Computed values

Formula; Space group; Case; Theory; Remark; Result
hexagonal La2O3; -; nearest-neighbor H_i–V_La pair, energetically preferred configuration in each charge state; r²SCAN; not checked against measurements; "relaxation volume in charge state -2 with the Fermi level at the valence band maximum 5.1 Å³; defect relaxation volume in charge state -2 at EF = E_CBM 4.5 Å³; formation energy shift per percent of tensile biaxial (001) strain, q = -2, at EF = EV -110 meV/%; dE_f/dε for uniaxial stress ∥ [100] (ε > 0 in tension, q = -2, EF = E_VBM, min. over orientations) -26 meV/%; max. dE_f/dε over orientations (uniaxial stress ∥ [100], tensile ε > 0, q = -2, EF = E_VBM) -11 meV/%"
H atom loss from gaseous PH(CF3) to form P(CF3); -; -; PBE0-D3(BJ)//ωB97X-D3(BJ); not checked against measurements; bond dissociation energy (BDE) at 0 K 3.20 eV
Mg2 Ni3 P1; R-3m; -; r²SCAN; not checked against measurements; "electron-phonon mass enhancement parameter λ 0.345; λtr (∥ a) 0.355; transport EPC constant λtr (c axis) 0.444; ω_log 23.0 meV"
α-quartz SiO2; P3221; Hf on Si's site next to interstitial H, charge 0, spin 1/2, about C1 symmetry, nucleus: O with 2 Si at 1.61 to 1.62 Å, 2.33 Å from the atom with the most spin, mean of 2 alike; PBEsol on HSE06 geometries; this charge is never the stable one; "¹⁷O isotropic hyperfine coupling constant -16.1 MHz; ¹⁷O anisotropic HFCC A_aniso (A∥ = A_iso + 2A_aniso) -5.24 MHz; nuclear quadrupole coupling constant of ¹⁷O -5.03 MHz; Voronoi atomic spin population ρ 0.030 electrons"
isolated Ne⁰–S⁰ atom pair; -; lowest-lying state found, measured from the free-atom dissociation limit; scalar-relativistic CCSD(T); not checked against measurements; "energy relative to the separated atoms at R = 1.4 Å 6.353 eV; energy relative to the separated atoms at R = 1.5 Å 4.610 eV; energy relative to the separated atoms at R = 1.6 Å 3.489 eV; energy relative to the separated atoms at R = 1.8 Å 2.289 eV; energy relative to the separated atoms at R = 2 Å 1.311 eV; energy relative to the separated atoms at R = 2.2 Å 0.636 eV"
the intrinsic stacking fault on (111) in a random zinc-blende Ga0.5Al0.5As alloy; -; without segregation; r²SCAN; -; dilatation normal to the fault 0.03 Å
gas-phase dissociative ionization e⁻ + CoCp(CO)(NH3) → CoCp(CO) + NH3⁺ + 2 e⁻; -; -; r2SCAN-D4//ωB97X-D3(BJ); "not checked against measurements; a ground state's spin is unsure"; thermochemical threshold at 0 K 10.47 eV
amorphous In-Ga-Zn oxide (In:Ga:Zn = 1:1:2); -; "Ga atom (bonded to 4 O; 3.82 Å from the defect) at interstitial H (charge +1; as a hydroxyl; nearest metals Zn at 2.6 Å, In at 2.6 Å, In at 2.8 Å, Zn at 2.8 Å and Ga at 3.0 Å)"; r²SCAN; "not checked against measurements; a learned potential made the glass; without the cell's charged background, about 0.2 eV higher per unit of positive charge; with the core hole its sign may differ"; "initial-state Ga 1s core-level binding energy shift relative to the Ga average in the defect-free film -0.14 eV; Ga 1s BE shift (initial state only, same atom, defective minus pristine) -0.18 eV"
Mg1 O1; -; V_O, energetically preferred configuration in each charge state; DD-r2SCAN; not checked against measurements; elastic dipole P at charge +2, Fermi level at the valence band maximum, with Pij = P δij (positive for expansion of the host) 6.7 eV
H-elimination step cyclo[C(CH2CH3)CH2CH2CH2CH2]* → cyclo[C(CH2CH3)CH2CH2CH2CH]* + H* on a NiSi(111) slab with Ni/Si termination; -; -; RPBE//rev-vdW-DF2; not checked against measurements; reaction energy with each species adsorbed separately -0.22 eV
a parallel bilayer of CdI2-type ZnCl2 on H-MoTe2 midway between AbA BcA and AbA CaB stacking; -; sites lettered from the bottom, anions in capitals, strained to a common lattice; rev-vdW-DF2; not checked against measurements; out-of-plane potential difference (top minus bottom, in vacuum) 115.1 mV
dissociative electron ionisation of an isolated CoF(CO)3 molecule into CoF(CO)2⁺, neutral CO and 2 outgoing electrons; -; -; ωB97M-V//ωB97X-D3(BJ); "not checked against measurements; far from the other functionals; a ground state's spin is unsure"; thermochemical threshold at 0 K 9.07 eV
Ti in place of one Si atom 4.5 Å below the Si-terminated hexagonal MoSi2(10-11) surface; -; -; r2SCAN+rVV10 on rescaled rev-vdW-DF2 geometries; the same calculation in rev-vdW-DF2 missed its lab check on pure metals; substitution energy of Ti for Si relative to bulk Ti and bulk Si 0.50 eV
isolated Na⁰–Rh⁰ atom pair; -; lowest-lying state found, measured from the free-atom dissociation limit; scalar-relativistic PBE0; not checked against measurements; "energy relative to the separated atoms at R = 0.2 Å 9174.3 eV; energy relative to the separated atoms at R = 0.25 Å 5637.5 eV; energy relative to the separated atoms at R = 0.3 Å 3676.2 eV; energy relative to the separated atoms at R = 0.35 Å 2532.0 eV; energy relative to the separated atoms at R = 0.4 Å 1819.2 eV; energy relative to the separated atoms at R = 0.45 Å 1326.4 eV"
AlMe2Cl adsorbed on amorphous InGaZnO4 with 6.9 OH per nm²; -; coverage 0.86 per nm², intact; ωB97M-V//r2SCAN+rVV10; "not checked against measurements; one small patch, and a learned potential made the glass; the surface is metastable, as it has a lower form; a bond of the surface opens"; adsorption energy referenced to ½ [Me2AlCl]2 -1.58 eV
rutile TiO2 with 1 Mg for Ti and 2 interstitial H in 16 formula units; -; lowest arrangement found, stress-free, space group P1, the ideal rutile cell's axes a ≤ b, single domain at 0 K and fixed strain; GGA-PBEsol; "the same calculation in r2SCAN+rVV10 missed its lab check; the rutile cell can't hold a distortion that may lower it; a very soft mode makes the permittivity uncertain along one axis; functionals disagree over twofold along one direction; functionals disagree on whether it's polar; the cell is polar, so this may be a frozen ferroelectric's response; undoped rutile TiO2 comes out much too soft"; "orientationally averaged static dielectric constant 362; static relative permittivity along the a axis 133; total (electronic + ionic) dielectric constant along b 182; static dielectric constant along c 770"